DFT results

Q: What does r2SCAN with HSE06 band edges give for NbO/ZnTe(001) (remark: this method failed its lab check)?
A: The electron barrier is 1.49 eV and the hole barrier is 0.47 eV.

Q: What does r2SCAN with HSE06 band edges give for crystalline W3Rh/amorphous Al2O3, with 2 interfacial O atoms per nm² (remark: a learned potential made the glass; doubtful)?
A: The hole barrier is 4.175 eV.

Task: estimate the DFT (r2SCAN) result for crystalline Zr3Mo/amorphous Al2O3, with 7 interfacial O atoms per nm² (remark: a learned potential made the glass).
Answer: work function of the parted electrode 3.346 eV and unrelaxed work of separation 2.560 J/m²

Task: estimate the r2SCAN+rVV10 result for monoclinic Ga2O3(100)/cubic PbS(100).
Answer: work of separation 0.54 J/m², shortest distance across 2.82 Å and interface dipole 0.74 eV